Computed values

According to DFT (LDA), a Hf-for-Ti substitution (Hf_Ti) in L12 TiRh3 (1 out of 8) (remark: doubtful: it includes the strain energy of another functional's geometry) has a substitution energy E_sub of -0.4 eV.
At the DFT-PBEsol level, a thin (001)-oriented layer of Fe4Co3 (film thickness ~10 Å, {100}-oriented with respect to the parent cubic axes, Ru in place of the outermost Fe) (remark: doubtful) shows an average DOS within approximately ±0.2 eV of the Fermi level of 1.412 states/eV per atom.
According to DFT-PBEsol, ZrSHCl in R3m has a calculated direct band gap of 2.158 eV.
At the r2SCAN+D4 level, 9R lithium(0001) in R-3m, #166 (film 14.9 angstroms in thickness) shows a work function φ of 3.3 eV. When Li (phase not stated) is measured, the work function is 2.9 eV (relatively uncertain value, field emission).
According to DFT-PBEsol, Ti5Mo(110) in P-1, #2 (film 10.5 angstroms in thickness) has a surface energy of 2.4 J/m^2.
At the hybrid DFT (HSE06) level, a Pb-for-Al substitution (Pb_Al) in Cr3Al in Pm-3n, #223 (1 out of 8) (remark: doubtful: it includes the strain energy of another functional's geometry) shows a substitution energy E_sub of 3.1 eV.
At the DFT (r2SCAN) level, Ti6C2N in P42/mnm, #136 shows an a-axis length of 4.986 Å, a lattice parameter c of 9.289 Å, a ρ of 4.677 g/cm3, a ⟨dNN⟩ of 2.090 Å and a min. internuclear distance of 2.083 Å.
At the DFT (r2SCAN) level, Cu2GeS2Se in Imm2, #44 shows an a-axis length of 3.830 Å, a lattice parameter b of 11.26 Å and a lattice parameter c of 5.379 Å.